Task: estimate the r²SCAN+rVV10 result for N1 Nb1 S1 (P3m1).
Answer: formation energy -1.03 eV/atom

Q: What does DFT-r2SCAN give for Ba1 F5 La1 (I41md)?
A: The formation energy is -4.34 eV/atom.

Q: What does DFT-r2SCAN give for cubic ErH3?
A: The formation energy is -0.63 eV/atom.
In experiments on ErH3 (P-3c1), the formation enthalpy is -58 kcal/mol, or -0.629 eV/atom (298 K).

Task: estimate the DFT-r2SCAN result for Be4 Ge1 Rh5 (R-3m).
Answer: formation energy -0.67 eV/atom